Computed values

| Crystal | System | Theory | Remark | Oxygen-17 quadrupolar coupling C_Q [MHz] |
|---|---|---|---|---|
| a-InGaZnO<sub>4</sub> (low density, 5.24 g/cc) | O atom (bonded to 1 In, 1 Ga and 1 Zn; to 1 In, 1 Ga and 2 Zn without the defect; 3.94 Å from the defect) at an O vacancy holding one H (charge -1; as H on metal; the missing O was bonded to 2 In and 1 Ga; nearest metals Ga at 1.8 Å, In at 2.2 Å, In at 2.5 Å, Ga at 3.2 Å and In at 3.5 Å) | LAK on r²SCAN geometries | such values missed their lab check; a learned potential made the glass; metals trap two of the electrons, and in HSE06 such forms are almost never as stable as charge +1; includes a lasting rearrangement of the glass | 3.58 |